First-principles data

At the r²SCAN+rVV10 level, orthorhombic C7H5CuN3O2 (space group Pnma, no. 62) shows a mean Cu Bader volume of 11.0 Å³, a mean C Bader volume of 10.1 Å³, a mean O Bader volume of 14.7 Å³, a mean N Bader volume of 13.8 Å³ and a mean H Bader volume of 6.3 Å³.
At the r2SCAN meta-GGA level, tetragonal Ca5Sn2Sb (space group I4/mcm, no. 140) shows a principal component of the electric field gradient at the tin site of 21.2 ×10²¹ V/m², an EFG asymmetry parameter η at the Sn site of 0.28, a principal component of the electric field gradient at the antimony site of 0.32 ×10²¹ V/m², an EFG asymmetry parameter η at the Sb site of 0.00, a magnitude of C_Q(Sb) of 4.22 MHz and a position of the highest-frequency peak in the antimony NQR spectrum of 1.27 MHz.
According to HSE06 hybrid DFT, YCuOTe (space group P4/nmm) has a calculated minimum vertical gap between the valence and conduction bands of 2.67 eV, a calculated band gap in the presence of spin-orbit coupling of 1.91 eV and a calculated minimum direct band gap with spin-orbit coupling of 2.45 eV.
At the r2SCAN meta-GGA level, hexagonal WB4 (space group P63/mmc, no. 194) shows a B–B nearest-neighbor distance of 1.72 angstrom and a distance between the nearest tungsten and boron atoms of 2.24 angstrom.
At the r2SCAN meta-GGA level, tetragonal PdPt2Cu5 (space group I4/mmm, no. 139) shows a N(E_F) with SOC of 0.30 per eV per atom.
According to r2SCAN meta-GGA, rhombohedral Ca2NiIr3 (space group R-3m, no. 166) has a 3d-projected local density of states at the Fermi level per eV per calcium atom of 0.086, a 3d-projected local density of states at the Fermi level per eV per nickel atom of 0.46 and a 5d-projected local density of states at the Fermi level per eV per iridium atom of 0.83.
According to r²SCAN+SOC, Cu2Cd3P10 (space group R3m) has a r2SCAN+SOC band gap of 1.11 eV.
According to r2SCAN meta-GGA, orthorhombic BaPt2In5 (space group Immm, no. 71) has a bare plasma frequency ω_pl of 4.44 eV, a √⟨v_F²⟩ of 8.36 ×10⁵ m/s, a ρλ of 22.3 ×10⁻¹⁶ Ω m², a minimum plasma frequency of 3.78 eV, a ħω_p (max) of 5.04 eV and a product of resistivity and electron mean free path along the most favourable axis of 17.4 ×10⁻¹⁶ Ω m².
At the r2SCAN meta-GGA level, hexagonal ScCu3Ga2 (space group P63/mmc, no. 194) shows a lightness (L*) of 81, an a* of -1, a CIELAB b* of 1 and a C* of 2.
According to r²SCAN+U, triclinic LiVO(PO4) has an electron effective mass at 3° from the b axis of 1.4 m0 and an electron effective mass at 4° from the normal to the bc plane of 4.5 m0.
According to r2SCAN meta-GGA, monoclinic Na3U2PuN6 (space group C2/m, no. 12) has an energy separation between the spin-up and spin-down valence band maxima of 1.20 eV and a spin splitting between the conduction band edges of 0.16 eV.
According to r2SCAN meta-GGA, cubic Ho3Os4Si13 (space group Pm-3n, no. 223) (remark: metallic, and in good metals electrons carry most of the heat) has a ratio of bulk to shear moduli (K/G) of 1.62, a speed of sound (longitudinal) of 5.90 km/s, a shear-wave speed c_s of 3.43 km/s, an average elastic wave velocity v_m of 3.81 km/s, a Debye temperature T_D of 443 K and a lower limit of lattice thermal conductivity of 1.1 W/(m·K).
At the r2SCAN meta-GGA level, NiPdGa2 (space group P21) shows a real permittivity ε′ at 633 nm of -0.38 and an optical dielectric constant (imaginary part, 633 nm) of 28.
At the r2SCAN meta-GGA level, the 99Ru nuclear gamma resonance (NGR) spectrum of orthorhombic Ca2RuPdSn4 (space group Amm2, no. 38) shows a Ru Mössbauer isomer shift with respect to ruthenium metal of -0.54 mm/s, a signed quadrupole coupling constant (QCC) of Ru of -0.34 mm/s, a principal component of the electric field gradient at the ruthenium site of -4.42 ×10²¹ V/m² and an EFG asymmetry parameter η at the Ru site of 0.58.
At the r²SCAN+rVV10 level, CsTl2Sn2Cl7 (space group Imm2) shows a V/N of 34 Å³/atom.
According to r2SCAN meta-GGA, orthorhombic LaMg2Ru (space group Cmcm, no. 63) has a mean La Bader volume of 26.5 Å³, a mean Mg Bader volume of 11.6 Å³ and a mean Ru Bader volume of 43.5 Å³.